[PET-MAD-S 1.6 (machine-learned potential)] orthorhombic VW4Sn [Amm2, #38]: polycrystalline shear wave velocity = 2.292 km/s, elastic Debye temperature θ_D = 303.6 K
[MACE-MPA-0 (machine-learned potential)] Hf2TiSiGe [Cm]: polycrystalline shear wave velocity = 2.718 km/s, elastic Debye temperature θ_D = 345.9 K
[PET-MAD-S 1.6 (machine-learned potential)] orthorhombic Hf4TiW [Amm2, #38]: polycrystalline shear wave velocity = 1.919 km/s, elastic Debye temperature θ_D = 233.7 K
[SevenNet-l3i5 (machine-learned potential)] Mg4ZnSTe2Se2 [P1]: polycrystalline shear wave velocity = 2.105 km/s, elastic Debye temperature θ_D = 231.1 K